Calculations on Sc6RuGa2 (P-62m) with BEEF-vdW (remark: doubtful: it includes the strain energy of another functional's geometry) yield a formation energy per atom of -0.4 eV per atom.

With r2SCAN, we obtain for tetragonal AgTaO3 a formation energy per atom of -2.3 eV per atom.

Calculations on Mg2ScPd2 intermetallic (P-3m1, #164) with r2SCAN yield a formation energy per atom of -0.6 eV per atom.

Calculations on HgN2 (mercury nitride) (C2/m, #12) with SOGGA (remark: doubtful) yield a formation energy per atom of 0.1 eV per atom.

With LDA, we obtain for ZrIrPdAl (F-43m) (remark: doubtful: it includes the strain energy of another functional's geometry) a formation energy per atom of -0.8 eV per atom.

Calculations on NiCu2Al3 intermetallic (P4/mmm, #123) with HSE06 (remark: doubtful: it includes the strain energy of another functional's geometry) yield a formation energy per atom of -0.4 eV per atom.

With WC, we obtain for YAu3 (Pmmn) a formation energy per atom of -0.8 eV per atom.

Calculations on Hf3MnIr2 intermetallic (P4/mmm, #123) with mBEEF (remark: doubtful: it includes the strain energy of another functional's geometry) yield a formation energy per atom of -0.7 eV per atom.

With MACE-MPA-0 (machine-learned potential), we obtain for Co2PtNi8 intermetallic (C2/m, #12) a formation energy per atom of 0.0 eV per atom.

With MACE-MPA-0 (machine-learned potential), we obtain for In3P2As (Cc, #9) a formation energy per atom of -0.2 eV per atom.

With OFR2, we obtain for CaLa5 intermetallic (P4/mmm, #123) (remark: doubtful: it includes the strain energy of another functional's geometry) a formation energy per atom of 0.0 eV per atom.

With r²SCAN+rVV10, we obtain for CoAu2CuSn4 intermetallic (P3m1, #156) (remark: doubtful: it includes the strain energy of another functional's geometry) a formation energy per atom of -0.1 eV per atom.